the gas-phase reaction ZrMe4 → ZrMe3 + Me was studied in a collision-limit estimate on ωB97M(2)//PBE0-D3(BJ) (remark: not checked against measurements), where its log10 of an upper bound on the high-pressure rate constant in s⁻¹ (200 °C) equals -16.2, its log10 of an upper bound on the high-pressure rate constant in s⁻¹ (300 °C) equals -10.1 and its log10 of an upper bound on the high-pressure rate constant in s⁻¹ (400 °C) equals -5.8.
Within G0W0 from r²SCAN + r²SCAN relaxation energies, N at the O position in tetragonal HfO2 (remark: the host's gap may be too narrow; not converged with the cell's size; not checked against measurements) is found to have a transition level above valence band (+1/-1) of 2.40 eV.
Within DFT-PBEsol, HfO2 (polar orthorhombic Pca2₁) doped with Ba on 3.12% of the cation sublattice and charge-balanced by vacancies on 1.56% of O sites (film orientation (001), biaxial strain +2%, one Hf31BaO63 SQS, switching path: uniform, via tetragonal) (remark: the same calculation in r2SCAN+rVV10 missed its lab check; the tetragonal structure is no minimum here, so the path may pass by others; real films switch at far lower fields) is found to have an intrinsic coercive field from the path's steepest slope (forward) of 15.1 MV/cm and an intrinsic coercive field from the path's steepest slope (backward) of 25.3 MV/cm.
Within ωB97M-V//ωB97X-D3(BJ), the gas-phase reaction RuH2⁻ → RuH + H⁻ (remark: not checked against measurements) is found to have a dissociation energy at 0 K of 2.92 eV.
[SbF(OH)5]- in aqueous media (singlet state, octahedral geometry) was studied in B3LYP-D4/C-PCM with no outer waters, where its highest harmonic wavenumber equals 3775 cm-1.
gaseous WOCl4(NCMe) (name: (acetonitrile)tetrachlorooxotungsten) was studied in PBE0-D3(BJ)//ωB97X-D3(BJ) (remark: not checked against measurements), where its vertical ionization energy equals 10.00 eV, its adiabatic ionization energy equals 9.39 eV, its vertical electron affinity equals 2.71 eV, its adiabatic electron affinity (the anion is in loosely held pieces) equals 3.35 eV and its anion vertical detachment energy (the anion is in loosely held pieces) equals 4.19 eV.
Within r²SCAN+rVV10, the planar-constrained layered hexagonal phase of Al0.75Sc0.25N with 2.08% of the cations replaced by Zn and 2.08% of the anions by O (fully relaxed Al35Sc12ZnN47O supercell, one special quasi-random structure) (remark: not checked against measurements) is found to have an energy relative to the wurtzite phase of 122.1 meV per formula unit.
A Zn atom (bonded to 4 O; 3.24 Å from the defect) at an O vacancy holding two H (charge 0; as two H on metals; the missing O was bonded to 2 In and 1 Zn; nearest metals In at 2.1 Å, In at 2.1 Å, Zn at 2.2 Å, In at 3.2 Å and Zn at 3.2 Å) in amorphous In-Ga-Zn oxide (In:Ga:Zn = 5:1:3) was studied in LAK on r²SCAN geometries (remark: such values missed their lab check; a learned potential made the glass), where its quadrupole coupling C_Q of ⁶⁷Zn equals -20.0 MHz.
B at the Ge position in alpha-quartz GeO2 (charge +1, spin 1, about C1 symmetry, nucleus: Ge with 4 O at 1.73 to 1.81 Å, 3.35 Å from the atom with the most spin) was studied in DD-PBE0 on HSE06 geometries (remark: a lower, rearranged state exists; the isotropic part lacks core polarization), where its isotropic ⁷³Ge hyperfine coupling a equals 4.99 MHz and its axial ⁷³Ge hyperfine coupling b (A∥ = a + 2b) equals -0.06 MHz.
the gas-phase abstraction CuI + H → Cu + HI was studied in transition-state theory with Eckart tunneling on ωB97M-V//ωB97X-D3(BJ) (remark: not checked against measurements; in ωB97M-V at 300 °C it's limited by collisions, so only an upper bound; overstated, as the saddle lies below the reactants; the pair may be trapped as a complex), where its log10 of the rate constant in cm³ molecule⁻¹ s⁻¹ (100 °C, high-pressure limit) equals -8.7, its log10 of the rate constant in cm³ molecule⁻¹ s⁻¹ (200 °C, high-pressure limit) equals -8.6, its log10 of the rate constant in cm³ molecule⁻¹ s⁻¹ (300 °C, high-pressure limit) equals -8.6 and its log10 of the rate constant in cm³ molecule⁻¹ s⁻¹ (400 °C, high-pressure limit) equals -8.7.
A freestanding 0.65 nm thick membrane with (110) surface orientation, made of ZrN (Fm-3m) (at 300 K, for charge transport in the [001] direction in a slab of 4 atomic planes) was studied in RPBE on rescaled r²SCAN geometries (remark: not checked against measurements; functionals differ widely on its moments), where its ballistic conductance per width equals 6.30 G₀/nm, its ballistic conductance per cross-sectional area equals 0.747 ×10¹⁵ S/m², its ratio to the bulk's ballistic conductance per area equals 0.726, its ratio to the bulk's conductivity (at the same constant relaxation time) equals 0.412 and its share of the ballistic conductance in the majority spin channel equals 48 %.
Within B2GP-PLYP-D3(BJ)//ωB97X-D3(BJ), gaseous ZnEt(NEt2) (name: (diethylamido)(ethyl)zinc) (remark: not checked against measurements) is found to have a vertical ionization energy of 7.35 eV and an adiabatic ionization energy of 7.13 eV.